First-principles data

aqueous [Ce(C2O4)(H2O)6]²⁺, square antiprismatic, singlet, ligand bound by 2 carboxyl O; ligand, in any protonation state: oxalate by B3LYP-D4/C-PCM with no outer waters => Ce–O(carboxy) bond length, shortest 2.251 angstrom, maximum Ce–O(carboxyl) bond distance 2.256 angstrom, minimum Ce–O(H2O) bond distance 2.447 angstrom, max. cerium–water bond length r(Ce–O_w) 2.480 angstrom
SiGe in F-43m, recoiling Si atom, bonded to 4 Ge, 144-atom cell at 0 K, kicked along [1 1 0.17], 28° from pointing at a bonded neighbour, on a line that passes 0.5 Å from the Si atom 3.9 Å ahead by r²SCAN molecular dynamics => max. KE of any other atom (E_PKA = 20.6 eV) 5.1 eV, max. KE of any other atom (E_PKA = 22.6 eV) 5.5 eV, max. KE of any other atom (E_PKA = 24.8 eV) 5.8 eV, max. KE of any other atom (E_PKA = 29.7 eV) 6.5 eV, max. KE of any other atom (E_PKA = 35.7 eV) 7.3 eV, max. KE of any other atom (E_PKA = 39.1 eV) 7.6 eV
monoclinic ZrO₂ in P2₁/c, Zn atom occupying a Zr lattice site, -2 charge state, 1 × 10²⁰ defects per cm³, excluding scattering by free carriers, isotropic average by PBEsol (partly with r²SCAN force constants) + T-matrix and Boltzmann transport (remark: the same calculation in r2SCAN missed its lab check on dopants that give free carriers; the defect's scattering is probably a little low; the host's anharmonic force constants fit less well than usual) => phonon thermal conductivity degradation (T = 300 K) 22 %, defect contribution to the thermal resistivity at room temperature 26 m K/kW
amorphous indium gallium zinc oxide with an atomic ratio of In:Ga:Zn = 1:3:6, O atom (bonded to 2 Ga and 1 Zn at 1.77 to 1.91 Å), quenched, defect-free, sample ID 4 by r²SCAN with semicore states (remark: such values missed their lab check; a learned potential made the glass) => ¹⁷O quadrupolar coupling constant C_Q 4.88 MHz
free-standing (101) slab of monoclinic (P21/c) Hf₀.₅Zr₀.₅O₂ with 8 cation layers, alternately stacked hafnium and zirconium planes, uncoated by r²SCAN+rVV10 (remark: not checked against measurements) => surface stress f along the 5.21 Å cell axis (f > 0 for tension) 1.53 N/m, surface stress perpendicular to the 5.21 Å cell edge (tensile positive) -0.60 N/m, surface shear stress magnitude along the 5.21 Å cell vector 0.02 N/m
(100) facet of LiF, reaction Li* + F* + H2(g) → LiH* + HF(g) at a top Li atom (originally bonded to 5 F), lateral cell area of 1.18 nm² by ωB97M-V//r²SCAN+rVV10 (remark: not checked against measurements) => energy change on ligand uptake 2.52 eV
beta-Si3N4 in P63/m, Ti on Si's site next to interstitial H, charge -2, Cs symmetry, local vibrational mode: the 6th highest of 7, mostly of atoms other than the defect's H, in a phonon gap by r2SCAN (remark: its lab check passed, but had no case like this) => change in harmonic vibrational frequency upon ¹⁵N labeling of one ¹⁴N located 2.12 Å from the H of the defect -6.2 cm^-1
Si-for-Hf substitution at the (100)-plane 180° ferroelectric domain wall in o-phase (Pca2_1) Hf₀.₅Zr₀.₅O₂, wall preserving the tetragonal pattern and polar-layer registry, alternating cation layers stacked along c, defect of charge 0 at (0, 0, 0) in the nonpolar parent cell, one per 51 Å² of wall, oxygen shifting only within its metal tetrahedron as the wall advances by r²SCAN on r²SCAN+rVV10 geometries (remark: not checked against measurements; the defect partly reverses its neighbours; the wall slides freely from some places; the fixed cell favours places midway through a step; depends on the cell's width) => overall migration barrier of the domain wall past the defect in the easier direction 0.581 eV, overall migration barrier of the domain wall past the defect in the harder direction 0.594 eV
fluorinated wurtzite ZnO(10-10), with 11.9 F per nm², reaction Zn* + CO(g) → Zn(CO)* at a top Zn atom (originally bonded to 4 F and 1 O), 1.34 nm² cell by RPBE//r²SCAN+rVV10 (remark: not checked against measurements; the surface is metastable, as it has a lower form) => energy change on ligand uptake 0.21 eV
amorphous InGaZnO₄ with a low mass density of 5.53 g cm⁻³, O atom (bonded to 2 In and 1 Zn; 3.03 Å from the defect) at interstitial H (charge -1; as a hydroxyl; nearest metals Ga at 2.4 Å, Zn at 2.5 Å, In at 3.1 Å, Ga at 3.4 Å and Zn at 3.6 Å) by HSE06 on r²SCAN geometries (remark: such values missed their lab check; a learned potential made the glass; metals trap two of the electrons, and in HSE06 such forms are almost never as stable as charge +1; includes a lasting rearrangement of the glass) => ¹⁷O quadrupolar coupling constant C_Q 4.25 MHz
AlN, C atom occupying a N lattice site adjacent to a Ti atom occupying an Al lattice site, lowest-energy configuration for each charge state by r2SCAN (remark: not checked against measurements) => trace of the relaxation volume tensor for q = -1, E_F at the VBM 8.6 Å3, trace of the relaxation volume tensor for q = -1, E_F at the CBM 1.9 Å3, gradient of formation energy against tensile biaxial strain, (001) plane, charge -1, p-type limit (E_F at VBM) -311 meV/%, strain derivative of the defect formation energy for uniaxial stress along [100] (tensile strain positive), charge state -1, E_F at the VBM, minimum over defect orientations -128 meV/%, max ∂E_form/∂ε for [100] uniaxial stress, tension positive, maximum taken over orientations, charge state q = -1, ε_F = VBM -103 meV/%
amorphous indium gallium zinc oxide with an atomic ratio of In:Ga:Zn = 5:1:6, In atom (bonded to 5 O at 2.05 to 2.28 Å), quenched, defect-free, sample ID 3 by HSE06 on r²SCAN geometries (remark: such values missed their lab check, which had only other elements; a learned potential made the glass) => ¹¹⁵In NMR quadrupolar coupling parameter C_Q 135 MHz
layer of adsorbed CH₃O on silicon-terminated NiSi₂ (111), simulation cell of 1.15 nm² in the surface plane by rev-vdW-DF2 => Φ at 6.1 adsorbates per nm² 4.00 eV, average Bader charge per adsorbate at a coverage of 6.1 nm⁻² -0.80 e, Φ at 6.9 adsorbates per nm² 3.92 eV, average Bader charge per adsorbate at a coverage of 6.9 nm⁻² -0.80 e, Φ at 7.8 adsorbates per nm² 3.83 eV, average Bader charge per adsorbate at a coverage of 7.8 nm⁻² -0.80 e
ZnEt2 adsorbed on Ge(100)-(2×1), with one OH and one H on each dimer, and every OH on the same side of the row, molecular adsorption, coverage 0.78 nm⁻² by RPBE-D3//r²SCAN+rVV10 (remark: not checked against measurements; at best metastable, as a reacted form is lower in r2SCAN+rVV10) => adsorption energy, negative when adsorption is favourable -0.69 eV
2H-MoSe2 (P63/mmc) with Re on 3.12% of the Mo sites (5.0×10²⁰ cm⁻³), bulk layered crystal, periodic array of neutral dopants, at the undoped r2SCAN+rVV10 lattice, no spin-orbit coupling by LAK on r²SCAN+rVV10 geometries (remark: the same calculation in HSE06 missed its lab check) => theoretical bandgap shift of the undoped host with the same number of added electrons and a uniform compensating background 0.001 eV
reaction of H₃PO₄ with the arsenic-doped oxide model cluster Si(OH)₃-OAs(OH)₂ in water that breaks the Si–O bond, 3 additional explicit water molecules, 1 M etchant, associative mechanism by ωB97M-V/SMD//B3LYP-D4 (remark: this method missed its lab check) => electronic energy ΔE of the product complex referenced to the free reactants -58.9 kJ mol⁻¹
wurtzite AlN doped with 33.3% Lu on the cation sites, film orientation (0001), +1% biaxial strain, single quasi-random Al₃₂Lu₁₆N₄₈ supercell, lowest unconstrained path located for switching 48 formula units by LDA (remark: not checked against measurements) => energy barrier to polarisation reversal, ΔE_b 50.3 meV per formula unit
cyclo-CH₂CHCHCHCHCH_ads at the Ni(111) surface by optB88-vdW//rev-vdW-DF2 (remark: the same calculation in rev-vdW-DF2 missed its lab check) => ΔE_form (ref. CH₄(g) and H₂(g)) 4.81 eV
hydroxylated MgO(111) with 13.1 μ-OH per nm², reaction O-H* + Hf(NMe2)4 → O-Hf(NMe2)3* + HNMe2 (first ligand exchange), 0.91 nm² slab cell by r²SCAN+rVV10 (remark: crowded by its periodic images) => Bader net atomic charge on the reacting Hf atom, transition state 2.51 e, Bader net atomic charge on the reacting N atom, transition state -1.20 e
gaseous SnFCl3, name: trichlorofluorotin by B2GP-PLYP-D3(BJ)//ωB97X-D3(BJ) (remark: not checked against measurements) => vertical ionization energy 12.33 eV, adiabatic ionization energy 11.56 eV, VEA 1.33 eV, adiabatic EA 2.52 eV, anion vertical electron detachment energy (VEDE) 3.62 eV
La/Al co-doped SrTiO₃ perovskite (1 La replacing Sr and 1 Al replacing Ti per 4 f.u.), energetically most favorable arrangement found, (110) epilayer at +2% biaxial strain, P1 space group, pseudocubic frame with a ≤ b by PBEsol (remark: the same calculation in PBEsol on the r2SCAN+rVV10 structure missed its lab check; for one orientation of the dopants) => optical relative permittivity parallel to a 5.64, clamped-ion permittivity along the b axis 5.66, electronic (ion-clamped) permittivity along c 5.68
CuAl₂ in I4/mcm, interstitial He (Heᵢ) diffusion by r2SCAN (remark: not checked against measurements) => diffusion barrier along [001] without ZPE correction 0.60 eV, E_m along [001] (with ZPE) 0.58 eV
SiCl3N(CH3)2 adsorbed on Si-terminated ZrSi2(021) (axes c < a < b) by optB88-vdW//rev-vdW-DF2 (remark: the same calculation in rev-vdW-DF2 missed its lab check on binding energies) => Gibbs adsorption energy within the harmonic approximation at 200 °C and 10 Pa 0.54 eV, Gibbs adsorption energy within the harmonic approximation at 300 °C and 10 Pa 0.81 eV, Gibbs adsorption energy within the harmonic approximation at 400 °C and 10 Pa 1.07 eV
hydrogenated amorphous SiCN with 39 atomic percent hydrogen (simulated as Si₃₆N₂₂C₂₈H₅₄), one HCl molecule, most stable site in a single supercell, center 2.27 Å from the nearest unperturbed host atom, shortest guest–host distance d(H–C) = 2.06 Å by PBE0-D3(BJ) on r²SCAN+rVV10 geometries (remark: not checked against measurements; the glass is a bond-switching model; for the intact gas, which may also react with the glass) => incorporation energy E_inc (free-gas reference, negative means bound) -0.39 eV